Computed values

| Crystal | Symmetry | Theory | Remark | Formation energy from the elements [eV per atom] | observed |
|---|---|---|---|---|---|
| tetragonal BaPtGa3 intermetallic | I4mm, No. 107 | DFT-PBEsol | - | -0.66 | - |
| hexagonal Mg3Rh2NiIn3 intermetallic | P-62m, No. 189 | hybrid DFT (HSE06) | doubtful: it includes the strain energy of another functional's geometry | -0.41 | - |
| monoclinic Ir3Rh3Co10 intermetallic | C2, No. 5 | DFT-PBEsol | - | 0.05 | - |
| monoclinic Pb4Sn4Se2Te5S | C2/m, No. 12 | hybrid DFT (HSE06) | - | -0.39 | - |
| trigonal BeTlSbCl6 | P3, No. 143 | rev-vdW-DF2 | - | -1.20 | - |
| BaMg2N2O8 | P-3 | DFT (LDA) | - | -1.73 | - |
| Mg3LaY2Ag3 | Amm2 | LAK | doubtful: it includes the strain energy of another functional's geometry | -0.19 | - |
| monoclinic In3BiSSeTe4 | Cm, No. 8 | PET-MAD-S 1.6 (machine-learned potential) | doubtful: it includes the strain energy of another functional's geometry | -0.43 | - |
| rhombohedral MgCd4Se2Te3 | R3m, No. 160 | PET-MAD-S 1.6 (machine-learned potential) | - | -0.74 | - |
| rhombohedral Sr3Pd7Al2 intermetallic | R-3m, No. 166 | DFT-PBEsol | - | -0.75 | - |
| tetragonal titanium tantalum niobium carbide (TiTa2NbC4) | P4mm, No. 99 | PET-OMAD-S (machine-learned potential) | - | -0.77 | - |
| HgZn4STe4 | Imm2 | r²SCAN+D3(BJ) | doubtful: it includes the strain energy of another functional's geometry | -0.51 | - |
| hexagonal La2Ni2AsP | P-6m2, No. 187 | GAM | doubtful: it includes the strain energy of another functional's geometry | -0.71 | - |
| orthorhombic platinum palladium silicide (PtPdSi) | Amm2, No. 38 | DFT (r2SCAN) | - | -0.67 | - |
| tetragonal yttrium copper phosphide (YCuP) | I41md, No. 109 | DFT-PBEsol | - | -1.10 | - |
| tetragonal copper cadmium gallium telluride (CuCd2GaTe4) | I-42m, No. 121 | DFT (r2SCAN) | - | -0.43 | - |
| cubic Sn4Te3Se | Pm-3m, No. 221 | LAK | doubtful: it includes the strain energy of another functional's geometry | -0.14 | - |
| hexagonal TiB2 | - | DFT (r2SCAN) | - | -1.12 | formation enthalpy = -328 kJ/mol (298 K, calorimetry) |
| Pb4O2SBr2 | C2/m | DFT (r2SCAN) | - | -1.17 | - |
| tetragonal Pt4Ni4Ga intermetallic | I4/mmm, No. 139 | hybrid DFT (HSE06) | doubtful: it includes the strain energy of another functional's geometry | -0.40 | - |
| Pd7Au5 | C2/m | GAM | doubtful: it includes the strain energy of another functional's geometry | -0.04 | - |
| orthorhombic manganese aluminum silicide (MnAlSi) | Pnma, No. 62 | PET-OMat-S (machine-learned potential) | - | -0.39 | - |
| monoclinic Ag4Hg2SiGeS2Te6 | Cm, No. 8 | hybrid DFT (HSE06) | - | -0.23 | - |
| monoclinic HfZr2Se3S3 | Cm, No. 8 | r²SCAN+D3(BJ) | - | -1.72 | - |